adsorbate-free 2×1-reconstructed Si(001) surface in a 4-dimer simulation cell, reaction GeH4(g) → GeH3* + H* (dissociative adsorption) at the two atoms of one dimer (bare Si and bare Si), surface cell area 1.18 nm² / r2SCAN+rVV10 / length of the new Ge-Si bond in the product: 2.38 Å / length of the new H-Si bond in the product: 1.49 Å